Q: What does r2SCAN give for Pd on Mo's site at the coherent twin boundary on (112) in Mo (Im-3m) (remark: not checked against measurements)?
A: The segregation energy at the site closest to the fault plane (negative = bound) is -0.464 eV and the minimum segregation energy among sites near the fault, negative if attractive is -0.548 eV.

Task: estimate the r2SCAN result for Se on Sb's site at the coherent twin boundary on (111) in GaSb (F-43m) (a rotation twin, charge +1) (remark: not checked against measurements).
Answer: dopant segregation energy at the site closest to the fault plane, taken from the side of the polar fault with the lower dopant energy, negative values meaning segregation is favored -0.014 eV

Q: What does r2SCAN give for Si_Ta at the unstable stacking fault along the 1/2[1-11] slip path on (110) in Ta (Im-3m, No. 229) (remark: not checked against measurements)?
A: The segregation energy at the site closest to the fault plane (negative = bound) is -0.377 eV and the change in fault energy per 1% of sites, estimated for a dilute random solid solution is -10.4 mJ/m².

Q: What does r2SCAN give for O_N at the (111) CTB in BN (F-43m, No. 216) (rotational twin, defect charge q = +1) (remark: not checked against measurements)?
A: The dopant segregation energy at the site closest to the fault plane, taken from the side of the polar fault with the lower dopant energy, negative values meaning segregation is favored is -0.028 eV.

Task: estimate the r2SCAN result for Sn_Ru at the (111) CTB in Ru (Fm-3m, No. 225) (remark: not checked against measurements; the reference site may not be converged).
Answer: segregation energy at the site closest to the fault plane (negative = bound) 0.407 eV and minimum segregation energy among sites near the fault, negative if attractive -0.044 eV

Task: estimate the r2SCAN (VASP) result for silicon on an arsenic site at an antiphase domain boundary lying on (110) in GaAs (F-43m, No. 216) (after a lateral shift from the ideal structure, charge state -1) (remark: not checked against measurements).
Answer: segregation energy at the site closest to the fault plane (negative = bound) -0.417 eV

Q: What does RPBE on r2SCAN geometries give for Cd_Cu at the unstable stacking fault along the 1/2[1-10] slip path on (110) in Cu (Fm-3m, No. 225) (remark: not checked against measurements)?
A: The segregation energy at the site closest to the fault plane (negative = bound) is -0.116 eV.

Task: estimate the PBEsol on r2SCAN geometries result for the Ir vacancy at the unstable stacking fault for 1/6[11-2](111) slip in Ir (Fm-3m, No. 225) (remark: not checked against measurements).
Answer: segregation energy at the site closest to the fault plane (negative = bound) -0.145 eV

Q: What does HSE06 on r2SCAN geometries (VASP) give for Ge substituting for Si at an intrinsic stacking fault (ISF) on (111) in SiC (F-43m, No. 216) (net charge 0 e) (remark: not checked against measurements)?
A: The segregation energy at the site closest to the fault plane (negative = bound) is -0.007 eV and the minimum segregation energy among sites near the fault, negative if attractive is -0.017 eV.

Q: What does r2SCAN give for Te on O's site at the I2 stacking fault on (0001) in ZnO (P63mc) (charge 0) (remark: not checked against measurements)?
A: The segregation energy at the site closest to the fault plane (negative = bound) is -0.168 eV and the change in fault energy per 1% of sites, estimated for a dilute random solid solution is -1.3 mJ/m².

Q: What does PBEsol on rescaled r2SCAN geometries (VASP) give for interstitial N atom at an intrinsic stacking fault (ISF) on (111) in Al (Fm-3m, No. 225) (remark: not checked against measurements)?
A: The minimum segregation energy over the fault sites (E_seg < 0 when bound) is -0.040 eV.

Task: estimate the rev-vdW-DF2 result for Mg substituting for one Ni atom at a depth of 0.7 Å in Si-terminated NiSi2(111) (off-site relaxation of Mg) (remark: this method missed its lab check on pure metals; reference state: metastable, as a structure with a displaced host atom lies lower).
Answer: seg. energy (ref. like site at depth 3.8 Å, negative favors this site) -2.13 eV

Task: estimate the r2SCAN result for Br substituting for Te at an intrinsic stacking fault (ISF) on (111) in CdTe (F-43m, No. 216) (net charge +1 e) (remark: not checked against measurements).
Answer: dopant segregation energy at the site closest to the fault plane, taken from the side of the polar fault with the lower dopant energy, negative values meaning segregation is favored -0.006 eV and dopant segregation energy at the most favorable site near the fault, taken from the side of the polar fault with the lower dopant energy, negative values meaning segregation is favored -0.009 eV

Task: estimate the RPBE on r2SCAN geometries result for Ta on Ti's site at the I2 stacking fault on (0001) in Ti (P63/mmc) (remark: not checked against measurements).
Answer: segregation energy at the site closest to the fault plane (negative = bound) -0.162 eV

Q: What does RPBE on r2SCAN geometries give for Ir_W at the (112) CTB in W (Im-3m, No. 229) (remark: not checked against measurements)?
A: The segregation energy at the site closest to the fault plane (negative = bound) is -0.625 eV and the minimum segregation energy among sites near the fault, negative if attractive is -0.745 eV.

Q: What does PBEsol on rescaled r2SCAN geometries (VASP) give for Zr substituting for Al at an intrinsic stacking fault (ISF) on (111) in AlN (F-43m, No. 216) (net charge +1 e) (remark: not checked against measurements; uncertain by about 0.02 eV from the potential step across the fault)?
A: The dopant segregation energy at the site closest to the fault plane, taken from the side of the polar fault with the lower dopant energy, negative values meaning segregation is favored is 0.198 eV and the dopant segregation energy at the most favorable site near the fault, taken from the side of the polar fault with the lower dopant energy, negative values meaning segregation is favored is -0.047 eV.

Q: What does r2SCAN give for Y on Ga's site at the extrinsic stacking fault on (0001) in GaN (P63mc) (charge 0) (remark: not checked against measurements)?
A: The segregation energy at the site closest to the fault plane (negative = bound) is 0.174 eV, the minimum segregation energy among sites near the fault, negative if attractive is 0.015 eV and the change in fault energy per 1% of sites, estimated for a dilute random solid solution is 10.3 mJ/m².

Task: estimate the PBEsol on rescaled r2SCAN geometries (VASP) result for Bi on Ge's site at the intrinsic stacking fault on (111) in Ge (Fd-3m) (charge +1) (remark: not checked against measurements).
Answer: segregation energy at the site closest to the fault plane (negative = bound) -0.072 eV

Q: What does BEEF-vdW on rescaled rev-vdW-DF2 geometries give for C substituting for one Ir atom at a depth of 0.6 Å in Si-terminated IrSi(011) (lattice parameters b < a < c, C moves off the lattice site on relaxation) (remark: the same calculation in rev-vdW-DF2 missed its lab check on pure metals; reference state: a whole plane shifted sideways, so it may depend on the slab's size)?
A: The seg. energy (ref. like site at depth 3.5 Å, negative favors this site) is -0.22 eV.

Task: estimate the rev-vdW-DF2 result for Ni2Si(100) (δ phase, Ni termination) with W on one top-plane Ni site (shortest axis b, longest axis c) (remark: this method missed its lab check on pure metals; run without spin, though it may be magnetic).
Answer: seg. energy (ref. like site at depth 4.4 Å, negative favors this site) 1.04 eV

Task: estimate the PBEsol on r2SCAN geometries result for germanium on a nickel site at an antiphase domain boundary lying on (112) in NiAl (Pm-3m, No. 221) (fault vector 1/2[11-1]) (remark: not checked against measurements; may be too low, as whole planes slid).
Answer: segregation energy at the site closest to the fault plane (negative = bound) -1.065 eV

Task: estimate the PBEsol on r2SCAN geometries result for N on C's site at the coherent twin boundary on (111) in C (Fd-3m) (charge +1) (remark: not checked against measurements).
Answer: segregation energy at the site closest to the fault plane (negative = bound) 0.009 eV and minimum segregation energy among sites near the fault, negative if attractive -0.003 eV

Q: What does RPBE on rescaled rev-vdW-DF2 geometries give for Si-terminated PtSi(011) with one Si atom in the surface plane replaced by N (lattice parameters b < a < c, N moves off the lattice site on relaxation) (remark: the same calculation in rev-vdW-DF2 missed its lab check on pure metals; reference state: a whole plane shifted sideways, so it may depend on the slab's size)?
A: The seg. energy (ref. like site at depth 5.1 Å, negative favors this site) is -0.60 eV.

Task: estimate the rev-vdW-DF2 result for C substituting for one Si atom in the top layer of the Co/Si-terminated CoSi(100) surface (remark: this method missed its lab check on pure metals).
Answer: seg. energy (ref. like site at depth 4.4 Å, negative favors this site) -1.18 eV

Task: estimate the r2SCAN result for B interstitial at the (0001) I2 stacking fault in Hf (P6_3/mmc, No. 194) (remark: not checked against measurements).
Answer: minimum segregation energy over the fault sites (E_seg < 0 when bound) -0.532 eV

Q: What does BEEF-vdW on rescaled rev-vdW-DF2 geometries give for a single Ta-for-Co substitution 2.1 Å under the mixed Al–Co termination of CoAl(110) (remark: the same calculation in rev-vdW-DF2 missed its lab check on pure metals; reference state: run without spin, though it may be magnetic)?
A: The seg. energy (ref. like site at depth 4.1 Å, negative favors this site) is -1.36 eV.

Task: estimate the RPBE on r2SCAN geometries result for Re on Ag's site at the intrinsic stacking fault on (111) in Ag (Fm-3m) (remark: not checked against measurements).
Answer: segregation energy at the site closest to the fault plane (negative = bound) 0.052 eV and minimum segregation energy among sites near the fault, negative if attractive 0.003 eV

Q: What does RPBE on r2SCAN geometries give for In substituting for Re at the I2 intrinsic stacking fault on (0001) in Re (P6_3/mmc, No. 194) (remark: not checked against measurements; the reference site may not be converged)?
A: The segregation energy at the site closest to the fault plane (negative = bound) is -0.101 eV and the minimum segregation energy among sites near the fault, negative if attractive is -0.092 eV.

Q: What does PBEsol on r2SCAN geometries give for O in an interstitial site at the coherent twin boundary with (111) twin plane in Rh (Fm-3m, No. 225) (remark: not checked against measurements)?
A: The minimum segregation energy over the fault sites (E_seg < 0 when bound) is 0.009 eV.

Task: estimate the PBEsol on rescaled r2SCAN geometries (VASP) result for interstitial Li atom at an intrinsic stacking fault (ISF) on (111) in Si (Fd-3m, No. 227) (net charge +1 e) (remark: not checked against measurements).
Answer: minimum segregation energy over the fault sites (E_seg < 0 when bound) -0.153 eV

Q: What does rev-vdW-DF2 give for one silver atom incorporated at the ruthenium lattice site 2.2 Å below the ruthenium/silicon-terminated (110) surface of RuSi with the CsCl-type structure (remark: this method missed its lab check on pure metals; reference state: run without spin, though it may be magnetic)?
A: The seg. energy (ref. like site at depth 4.2 Å, negative favors this site) is -0.65 eV.

Q: What does PBEsol on rescaled r2SCAN geometries (VASP) give for beryllium on a gallium site at an antiphase domain boundary lying on (110) in GaP (F-43m, No. 216) (after a lateral shift from the ideal structure, charge state -1) (remark: not checked against measurements)?
A: The segregation energy at the site closest to the fault plane (negative = bound) is 0.262 eV and the minimum segregation energy among sites near the fault, negative if attractive is -0.008 eV.